{"formula": "α-I2Zr", "sg": "P2_1/m, no. 11", "case": "atomically thin sheet, 4-layer-thick film", "xc": "rVV10", "remark": "doubtful: the gap is so narrow that the bands may be inverted", "effective mass of electrons [m0]": 0.69}
{"formula": "ordered Ag2Te0.5Se2.5", "sg": "I4/m, no. 87", "xc": "PBEsol", "calculated band gap Eg [eV]": 0.0}
{"formula": "ordered Cd0.125Zn0.875S0.75Te0.25", "sg": "Cm, no. 8", "case": "Cd_i[0] center, 32-atom host supercell, chemical potentials taken from the elemental phases", "xc": "HSE06", "remark": "doubtful: it includes the strain energy of another functional's geometry", "formation energy [eV]": 3.4}
{"formula": "Ca5Ag", "sg": "P4/mmm", "case": "(110) surface, 8.0 Å film", "xc": "HSE06", "DOS within ~0.2 eV of EF [states/eV per atom]": 0.856}
{"formula": "ordered In0.5Ga0.5P0.75As0.25", "sg": "P1, no. 1", "case": "Al_Ga center (site 3 of 4), 1/8 substitution", "xc": "LDA", "calculated largest energy gap near the Fermi level [eV]": 0.308, "calculated highest occupied to lowest unoccupied eigenvalue gap [eV]": 0.308}
{"formula": "Pt2S2Se4Zr", "sg": "P3m1, no. 156", "xc": "rVV10", "formation energy per atom [eV per atom]": -0.8}
{"formula": "AlGa2Y6", "sg": "P-62m, no. 189", "xc": "MACE-MPA-0 (machine-learned potential)", "incompressibility [GPa]": 50}
{"formula": "AgCuY3Zn", "sg": "I4/mmm, no. 139", "xc": "HSE06", "remark": "doubtful: the k-mesh, or the interpolation on it, may be too coarse", "mixing enthalpy with respect to P4/mmm Y3CuZn2 and P4/mmm Y3CuAg2 [meV atom⁻¹]": 7.678}